Calculated properties

We ran DFT (PBEsol) on B2 MgLi (Pm-3m) and found that its DOS within ~0.2 eV of EF is 0.416 states/eV per atom, its average vF is 9.184 10⁵ m/s, its VRH shear modulus G is 17.14 GPa, its Hill Young's modulus EH is 42.31 GPa, its elastic stiffness c11 is 36.65 GPa and its elastic stiffness c12 is 21.46 GPa.
We ran DFT (PBE) on NiRu (No. 166) (biaxial ε∥ = +0.8%, (0001) plane) and found that its DOS within ~0.2 eV of EF is 1.416 states/eV per atom, its average vF is 3.551 10⁵ m/s, its strain energy is 2.489 meV/atom and its mean biaxial stress (tension positive) is 4.223 GPa.
We ran DFT (PBEsol) on Cu₇GeSi (No. 156) (at the lattice parameters of Co₇GeSi) and found that its DOS within ~0.2 eV of EF is 0.230 states/eV per atom.
We ran rev-vdW-DF2 on GeGa₂Te₄ (No. 166) ((0001) plane strained biaxially by +2.4%, remaining dimensions unchanged) and found that its DOS within ~0.2 eV of EF is 0.404 states/eV per atom and its mean biaxial stress (tension positive) is 2.189 GPa.
When ZrRu₂CaO₆ (No. 155) is calculated with DFT (r2SCAN), the DOS within ~0.2 eV of EF is 0.384 states/eV per atom, the spin polarization around the Fermi energy is -98.79 % and the maximum site-projected spin moment is 0.780 Bohr magnetons.
We ran DFT (LDA) on TaVWN3 (Amm2) (at 3 GPa) and found that its DOS within ~0.2 eV of EF is 0.403 states/eV per atom.
When AlB3N3As (P3m1) is calculated with r2SCAN+rVV10, the DOS within ~0.2 eV of EF is 0.198 states/eV per atom.
When VNiF (R3m) is calculated with DFT (LDA), the DOS within ~0.2 eV of EF is 0.996 states/eV per atom and the average vF is 2.498 10⁵ m/s.
When Zr₅CN₄ (No. 12) is calculated with DFT (PBE), the DOS within ~0.2 eV of EF is 0.304 states/eV per atom.
We ran DFT (PBEsol) on Zr4Si3Ge (P2/m) and found that its DOS within ~0.2 eV of EF is 0.426 states/eV per atom.
When Th3Si2 (P4/mbm) (+2% biaxial strain in the (100) plane, other dimensions held) is calculated with r2SCAN+SOC, the DOS within ~0.2 eV of EF is 0.823 states/eV per atom.
We ran DFT (PBEsol) on Nb3Mo3PtAl (Pmm2) (-2.25% biaxial strain in the (100) plane) and found that its DOS within ~0.2 eV of EF is 1.107 states/eV per atom, its strain energy is 25.93 meV/atom and its mean biaxial stress (tension positive) is -11.53 GPa.
We ran DFT (r2SCAN) on Al₄CoRhRu₂ (No. 123) (remark: doubtful) and found that its DOS within ~0.2 eV of EF is 0.352 states/eV per atom.
We ran DFT (PBEsol) on CdAu (No. 221) (at the lattice parameters of AuZn) and found that its DOS within ~0.2 eV of EF is 0.219 states/eV per atom, its average vF is 15.58 10⁵ m/s, its elastic stiffness c11 is 291.3 GPa, its elastic stiffness c12 is 293.4 GPa and its elastic stiffness c44 is 127.0 GPa.
When L10 FePt (P4/mmm) (-1% biaxial strain in the (001) plane) is calculated with DFT (LDA) (remark: doubtful), the DOS within ~0.2 eV of EF is 0.791 states/eV per atom.
When SnSi₃Ge₄ (No. 156) ([0001], [1-100] shear strain component = +4.5%) is calculated with optB88-vdW, the DOS within ~0.2 eV of EF is 0.099 states/eV per atom.
We ran DFT (PBEsol) on LaRu3Si2 (P6/mmm) (+2% biaxial strain in the (10-10) plane, other dimensions held) and found that its DOS within ~0.2 eV of EF is 0.996 states/eV per atom, its strain energy is 17.28 meV/atom and its mean biaxial stress (tension positive) is 7.978 GPa.
When Co2Ni (P4/nmm) is calculated with optB86b-vdW, the DOS within ~0.2 eV of EF is 1.120 states/eV per atom, the spin polarization around the Fermi energy is -72.91 % and the maximum site-projected spin moment is 1.646 Bohr magnetons.
When C15 Ni₂La (biaxial ε∥ = -0.5%, (110) plane) is calculated with DFT (PBE), the DOS within ~0.2 eV of EF is 0.602 states/eV per atom, the strain energy is 0.412 meV/atom and the mean biaxial stress (tension positive) is -0.688 GPa.
We ran DFT (PBEsol) on ScN (No. 225) (at the lattice parameters of TiN) and found that its DOS within ~0.2 eV of EF is 0.048 states/eV per atom.
We ran rSCAN on Nb₂Ta₄N₃ (No. 8) (biaxial ε∥ = -1%, (001) plane) and found that its DOS within ~0.2 eV of EF is 0.342 states/eV per atom.
When face-centered cubic Ti (+1.6% [110] uniaxial strain, lateral dimensions fixed) is calculated with DFT (r2SCAN), the DOS within ~0.2 eV of EF is 1.537 states/eV per atom and the average vF is 3.586 10⁵ m/s.
When CdSnO2 (P4/nmm) is calculated with DFT (LDA), the DOS within ~0.2 eV of EF is 0.199 states/eV per atom.
We ran DFT (r2SCAN) on Ta₃Te₅Se (No. 8) (at the lattice parameters of Ir₃Te₅Se) and found that its DOS within ~0.2 eV of EF is 0.553 states/eV per atom.